{"formula": "As-doped SnO2 (P42/mnm, 2.08% of Sn sites substituted, 5.7×10²⁰ cm⁻³)", "case": "periodic dopants in charge state q = 0, undoped lattice parameters from r2SCAN, w/o SOC", "xc": "r2SCAN", "remark": "not checked against measurements", "EF − EC (undoped host with the same number of electrons in jellium) [eV]": 0.900}
{"formula": "AlAs (F-43m) with Sn on 6.25% of the Al sites (1.4×10²¹ cm⁻³)", "case": "periodic array of neutral dopants, at the undoped r2SCAN lattice, no spin-orbit coupling", "xc": "r2SCAN", "remark": "not checked against measurements", "EF − EC (undoped host with the same number of electrons in jellium) [eV]": 0.490}
{"formula": "crystalline InGaZnO4 (R3m) containing 4.9×10²⁰ cm⁻³ of substitutional Ge on 4% of the Zn positions", "case": "non-SOC calculation, crystal with distinct Ga and Zn layers, ordered array of charge-neutral dopants, undoped lattice constants from r2SCAN", "xc": "r2SCAN", "remark": "not checked against measurements", "EF − EC [eV]": 1.137}
{"formula": "InGaZnO4 (R3m) with H on 1% of the O sites (4.9×10²⁰ cm⁻³)", "case": "crystal with Ga and Zn in separate layers, periodic array of neutral dopants, site beside 1 Ga and 3 Zn, at the undoped r2SCAN lattice, no spin-orbit coupling", "xc": "TASK on r²SCAN geometries", "remark": "not checked against measurements", "EF − EC (undoped host with the same number of electrons in jellium) [eV]": 0.718}
{"formula": "Zn2SnO4 (P4122) with Si replacing 6.25% of the Zn atoms, i.e. 1.5×10²¹ Si atoms per cm³", "case": "r2SCAN cell dimensions of the dopant-free crystal, periodic neutral dopants on 4-coordinate sites with O ligands, local point group 2, spin-orbit effects excluded", "xc": "HSE06 on r²SCAN geometries", "remark": "not checked against measurements; another form is close in energy, and other methods may prefer it", "EF − EC [eV]": 2.011}
{"formula": "Al-substituted CdTe (F-43m, 6.25% Al occupancy on the Cd site, 9.0×10²⁰ cm⁻³)", "case": "ordered doping with neutral centers, lattice parameters constrained to undoped r2SCAN+rVV10 values, excluding spin-orbit coupling", "xc": "TASK on r²SCAN geometries", "remark": "not checked against measurements; the sampled k-points may miss some valleys", "EF − EC [eV]": 1.002}
{"formula": "MgZnO2:H (space group Pmc2₁) with H substituting 6.25% of O, [H_O] = 2.6×10²¹ cm⁻³", "case": "ordered alloy, periodic array of neutral dopants, site beside 2 Mg and 2 Zn, at the undoped r2SCAN lattice, site symmetry m, no spin-orbit coupling", "xc": "LAK on r²SCAN geometries", "remark": "not checked against measurements; another form is close in energy, and other methods may prefer it", "penetration of the Fermi level into the rigid conduction band of the undoped host filled with as many electrons [eV]": 1.553, "rigid-band density of states at the Fermi level of the undoped host at the same electron concentration [per eV per cm³]": 3.4e+21}
{"formula": "Te-substituted AlP (F-43m, 3.12% Te occupancy on the P site, 7.6×10²⁰ cm⁻³)", "case": "periodic dopants in charge state q = 0, undoped lattice parameters from r2SCAN, w/o SOC", "xc": "HSE06 on r²SCAN geometries", "remark": "not checked against measurements", "EF − EC (undoped host with the same number of electrons in jellium) [eV]": 0.369}
{"formula": "Sb_Ge-doped rutile-type GeO2 (P42/mnm) at 6.25% Ge-site occupancy (2.2×10^21 cm^-3)", "case": "periodic dopants in charge state q = 0, undoped lattice parameters from r2SCAN, w/o SOC", "xc": "HSE06 on r²SCAN geometries", "remark": "not checked against measurements", "EF − EC (undoped host with the same number of electrons in jellium) [eV]": 1.657}
{"formula": "ZnO (P63mc) at a doping level of 1.2×10²¹ cm⁻³ (2.78% substitution of Zn by V)", "case": "periodic dopants in charge state q = 0, undoped lattice parameters from r2SCAN, w/o SOC", "xc": "LAK on r²SCAN geometries", "remark": "not checked against measurements", "EF − EC [eV]": 1.140}
{"formula": "P63mc InN containing 2.0×10²¹ cm⁻³ of Te_N substitutional defects (6.25% of N sites)", "case": "periodic dopants in charge state q = 0, undoped lattice parameters from r2SCAN, w/o SOC", "xc": "LAK on r²SCAN geometries", "remark": "not checked against measurements", "EF − EC [eV]": 1.917}
{"formula": "S_N-doped cubic BN (F-43m) at 3.12% N-site occupancy (2.7×10^21 cm^-3)", "case": "periodic dopants in charge state q = 0, undoped lattice parameters from r2SCAN, w/o SOC", "xc": "HSE06 on r²SCAN geometries", "remark": "not checked against measurements", "EF − EC (undoped host with the same number of electrons in jellium) [eV]": 0.790}